DFT results

At the transition-state theory on r2SCAN+rVV10 level, the reaction O-H* + SnCl4 → O-SnCl3* + HCl on amorphous SiO2 with 4.1 OH/nm² (lateral cell area 1.45 nm², under 10 Pa of gas) (remark: this method missed its lab check on sticking probabilities; a lower path may exist; one patch of a glass that a learned potential made; the slab has a lower form) shows a common logarithm of the net per-site reaction rate in s⁻¹ at 150 °C, competition from other reactions ignored of -0.2, a common logarithm of the net per-site reaction rate in s⁻¹ at 250 °C, competition from other reactions ignored of -0.1, a common logarithm of the net per-site reaction rate in s⁻¹ at 350 °C, competition from other reactions ignored of -0.2 and a common logarithm of the net per-site reaction rate in s⁻¹ at 450 °C, competition from other reactions ignored of -0.2. At the transition-state theory on r2SCAN+rVV10 level, the reaction AlEt3 → AlEt2* + Et* (AlEt3 = triethylaluminium) at a full inhibitor layer of (dimethylamino)trimethylsilane (bound by SiMe3(NMe2) → SiC5H14N* + ½ H2; 1.9 per nm²), less one molecule per cell, on pristine Ru(0001) (lateral cell area 1.57 nm², under 10 Pa of gas) (remark: not checked against measurements; other bonds change too; the product can fall back, so it assumes a further step that takes 1 s; with estimated vibrations) shows a common logarithm of the net per-site reaction rate in s⁻¹ at 150 °C, competition from other reactions ignored of 2.9, a common logarithm of the net per-site reaction rate in s⁻¹ at 250 °C, competition from other reactions ignored of 2.4 and a common logarithm of the net per-site reaction rate in s⁻¹ at 350 °C, competition from other reactions ignored of 2.0. At the transition-state theory on rev-vdW-DF2//r2SCAN+rVV10 level, the reaction N-H* + Hf(MeCp)2Me2 → N-Hf(MeCp)2Me* + CH4 (Hf(MeCp)2Me2 = dimethylbis(methylcyclopentadienyl)hafnium) at a full inhibitor layer of acetylacetone (enol) (bound by Hacac + NH2* → C5H7O2* + NH3; 3.4 per nm²), less one molecule per cell, on amorphous Si3N4 with 4.3 NH2 and 4.3 NH per nm² (1.16 nm² cell, gas at 10 Pa) (remark: not checked against measurements; a spectator ligand has slipped on or left its metal; its edge-sharing tetrahedra may be unusually reactive; one patch of a glass that a learned potential made; the slab has a lower form; with estimated vibrations) shows a common logarithm of the net per-site reaction rate in s⁻¹ at 150 °C, competition from other reactions ignored of -24.0, a common logarithm of the net per-site reaction rate in s⁻¹ at 250 °C, competition from other reactions ignored of -20.0 and a common logarithm of the net per-site reaction rate in s⁻¹ at 350 °C, competition from other reactions ignored of -17.3. According to transition-state theory on optB88-vdW//r2SCAN+rVV10, the reaction C4H11OSi* + H* → C4H12OSi at a full inhibitor layer of butylsilane (bound by SiH3(nBu) + H* → SiC4H11* + H2; 2.7 per nm²) on amorphous Al2O3 with 7.2 OH/nm² (1.11 nm² surface unit cell) (remark: r2SCAN+rVV10 missed its lab check on layers' densities and losses; one patch of a glass that a learned potential made; the loss may only thin the layer; the reference surface relaxed to a lower form; the slab has a lower form) has a common logarithm of the net per-site reaction rate in s⁻¹ at 150 °C, competition from other reactions ignored of -1.5, a common logarithm of the net per-site reaction rate in s⁻¹ at 250 °C, competition from other reactions ignored of 2.5, a common logarithm of the net per-site reaction rate in s⁻¹ at 350 °C, competition from other reactions ignored of 5.1 and a common logarithm of the net per-site reaction rate in s⁻¹ at 450 °C, competition from other reactions ignored of 7.0.